[r²SCAN] rocksalt CaO, nonmagnetic calculation: enthalpy of formation = -3.2 eV atom⁻¹; vs lab value: CaO (rock-salt, Fm-3m): formation enthalpy -151.9 kcal/mol (298 K)
[r²SCAN] Zn4B6O13 (space group I-43m): theoretical density = 4.27 g/cm3, energy relative to competing phases = -39 meV atom⁻¹, cohesive energy of the solid = 5.78 eV atom⁻¹
[r²SCAN] SrLaMgAsO6 (space group #11), nonmagnetic calculation: calculated bandgap energy = 3.9 eV
[r2SCAN+rVV10] RaThO3 (space group #221): elastic shear modulus = 57 GPa, Young's modulus E = 147 GPa
[r²SCAN] PaCo2Zn (space group #194): theoretical density = 11.08 g/cm3, energy relative to competing phases = 57 meV atom⁻¹, cohesive energy of the solid = 4.49 eV atom⁻¹, DOS at E_F = 0.80 per eV per atom
[r²SCAN] InCrNbO7 (space group #147): electronic part of the relative permittivity at the r²SCAN level = 4.84
[r²SCAN] A15 Mo3Pt (211): E_vac − E_F = 4.4 eV
[G0W0@r2SCAN (with r2SCAN's spin-orbit coupling added)] chalcopyrite ZnGeAs2: calculated E_g^dir (G0W0+SOC) = 0.95 eV, calculated offset of the smallest direct gap above the band gap in G0W0 with SOC = 0.00 eV
[r²SCAN] Sr2CuVO6 (111) (space group #225): surface formation energy = 1.1 J/m2
[r²SCAN] BeZnP4 (space group #14): net magnetization = 0.0 μB per atom
[r²SCAN] SrMg3Rh2 (space group #191), elements: metals: ΔE for the lowest-energy site swap of two unlike atoms = 0.44 eV
[r²SCAN] HfPt5In2 (space group #139): bulk modulus B = 196 GPa
[r²SCAN] BiCuBr4 (space group #2): theoretical density = 5.27 g/cm3, energy relative to competing phases = 26 meV atom⁻¹, cohesive energy of the solid = 2.57 eV atom⁻¹
[r²SCAN] orthorhombic Sc2Mo3O12: enthalpy of formation = -2.7 eV atom⁻¹
[r²SCAN] Y6Hf7P14 (10-11) (space group #148): surface formation energy = 1.1 J/m2
[r²SCAN] Hf2GaAl (space group P4/mmm): theoretical density = 10.29 g/cm3, energy relative to competing phases = 133 meV atom⁻¹, cohesive energy of the solid = 5.20 eV atom⁻¹, DOS at E_F = 0.60 per eV per atom
[r2SCAN+rVV10] KSr4Ti2Ta6Ru16Sn8 (space group #107) (remark: the magnetic order is undecided): net magnetization = 0.0 μB per atom
[r²SCAN] Sm5NiBi2 (100) (space group #140): surface formation energy = 0.7 J/m2
[r²SCAN] BaY2Hf4Te12 (space group #12): bulk modulus B = 21 GPa
[r²SCAN] body-centered cubic Mo, dilute-limit Te incorporation: heat of solution of tellurium on the molybdenum sublattice = 1.39 eV, E_sol(Te_Mo) at the solubility limit = 1.92 eV, relaxation volume of Te on the Mo site = 3.6 Å^3, Te_Mo–vacancy binding energy = 0.85 eV
[r²SCAN] Cu2Ta4O11 (space group P21/c): elastic shear modulus = 49 GPa, Young's modulus E = 136 GPa
[an optimally tuned hybrid with spin-orbit coupling] Cs2GeSe3 (space group #12): calculated bandgap energy = 3.7 eV
[r²SCAN] Nb4N5 (space group #87): minimum plasma frequency over all directions = 2.88 eV, maximum directional plasma frequency ω_p,max = 7.74 eV, plasma frequency along the a axis = 2.88 eV, plasma frequency along the b axis = 2.88 eV, unscreened plasma frequency along c = 7.74 eV, RMS Fermi velocity v_F,rms = 7.50 10⁵ m/s
[r2SCAN+rVV10] In2Se2S (space group #109): hydrogenic donor ionization energy E_D = 59.8 meV, donor Bohr radius = 15.5 Å, ε_static (point-charge screening) = 7.9
[r²SCAN] V3Cu4 (space group I4/mmm): theoretical density = 7.73 g/cm3, energy relative to competing phases = 27 meV atom⁻¹, cohesive energy of the solid = 4.20 eV atom⁻¹, DOS at E_F = 0.50 per eV per atom
[r²SCAN] Ru(N2)2(CN)2 (100) (space group #42): ionisation energy = 5.4 eV
[HSE] AgHF2 (space group #187): calculated lowest direct bandgap = 3.96 eV, calculated E_g^SOC = 3.38 eV
[r²SCAN] ZnSc4Hf(AsO4)6 (space group #44): elastic shear modulus = 73 GPa, Young's modulus E = 190 GPa
[the Bethe-Salpeter equation (on r2SCAN's bands)] Rb4Nb4SbO6(B2O5)3(BO3) (space group P1), gap: HSE06: BSE-calculated electron–hole binding energy of the lowest-lying spin-singlet exciton = 1.172 eV, splitting between the lowest singlet and the first non-dark singlet = 0.000 meV, exciton singlet–triplet splitting = 310.1 meV
[r²SCAN] Mn32Co31 (space group #229): mean atomic volume = 12 Å³ per atom
[r²SCAN] Y5Rh3 (space group #123): net magnetization = 0.0 μB per atom
[r²SCAN] Cr3MnFe4Al8Si8 (space group #35): mean atomic volume = 12 Å³ per atom